First-principles data

| compound | symmetry | system | functional | average outward breathing displacement of the defect's nearest neighbours [Å] | maximum host-atom displacement [Å] |
|---|---|---|---|---|---|
| GaAl4Sb5 | R3m | Ga_Al^× (site 2 of 4), 40-atom cell | DFT (PBEsol) | -0.010 | 0.013 |
| RhIr3O8 | Cmmm | neutral Ir vacancy (site 2 of 2), 24-atom cell | DFT (LDA) | 0.078 | 0.109 |
| monoclinic HfO2 | P21/c | neutral O vacancy (3-fold site), 24-atom cell | DFT (r2SCAN) | -0.021 | 0.072 |
| Li5Cl4Br | I4/mmm | Br_Cl^× (site 1 of 2), 50-atom cell | DFT (PBEsol) | 0.084 | 0.119 |
| Ge11Si | P1 | neutral Si-on-Ge antisite (site 3 of 11), 36-atom cell | DFT (PBEsol) | -0.041 | 0.042 |
| Sr3Sc2Cu2O5S2 | I4/mmm | V_Sr^× (12-fold site), 28-atom cell | DFT (PBEsol) | 0.101 | 0.217 |
| MgLaGa | P31m | La_Ga^× (next to 6 La and 3 Mg), 27-atom cell | DFT (r2SCAN) | 0.107 | 0.195 |
| PdPtTe2 | R3m | Pd_Pt^×, 28-atom cell | rev-vdW-DF2 | 0.002 | 0.012 |
| scheelite-type hafnium germanate | - | Hf_Ge^×, 24-atom cell | DFT (PBE) | 0.176 | 0.180 |
| Sb2SSeI2 | Pmn21 | neutral S-on-Sb antisite (3-fold site), 24-atom cell | PBE+D3(BJ) | 0.004 | 0.254 |
| NiTe2 | Pa-3 | neutral Ni-on-Te antisite, 24-atom cell | DFT (PBEsol) | 0.045 | 0.306 |
| W4S7Se | Pm | V_S^× (site 1 of 7), 24-atom cell | PBE+D3(BJ) | -0.042 | 0.049 |